PbSe2Zn [I4/mcm] was studied in MS2 (remark: doubtful: it includes the strain energy of another functional's geometry), where its formation energy from the elements equals -0.45 eV/atom. Within DFT (LDA), Fe3InO6 [R3] (remark: doubtful: it includes the strain energy of another functional's geometry) is found to have a formation energy from the elements of -1.56 eV/atom. Within SevenNet-0 (machine-learned potential), L12 Rh3Th is found to have a formation energy from the elements of -0.73 eV/atom. In the lab, it shows a formation enthalpy of -321.7 kJ/mol (cubic, 298 K). ZrScInC [P-6m2] was studied in DFT-PBEsol, where its formation energy from the elements equals -0.69 eV/atom. BIn2N5Sc2 [R3m] was studied in DFT-PBE (remark: doubtful: it includes the strain energy of another functional's geometry), where its formation energy from the elements equals -0.27 eV/atom. LaYPt4Ga4 [P4mm] was studied in DFT-PBE, where its formation energy from the elements equals -0.95 eV/atom. Hg5PbS2Se4 [Cm] was studied in DFT-PBEsol, where its formation energy from the elements equals -0.19 eV/atom. Within DFT (LDA), Cd3SSe2 [P3m1] is found to have a formation energy from the elements of -0.57 eV/atom. CsFN2W [P4/mmm] was studied in PET-MAD-S 1.6 (machine-learned potential), where its formation energy from the elements equals -0.78 eV/atom. Within DFT-r2SCAN, Mo3N4Ta [P-3m1] (remark: doubtful: it includes the strain energy of another functional's geometry) is found to have a formation energy from the elements of -0.62 eV/atom. Within DFT-PBE, C2Er3Fe7 [P6_3/mmc] is found to have a formation energy from the elements of -0.15 eV/atom. CoPt [Pm-3m] was studied in DFT (LDA), where its formation energy from the elements equals 0.13 eV/atom. Experiment gives CoPt (P4/mmm) a formation enthalpy of -26.8 kJ/mol (ordered).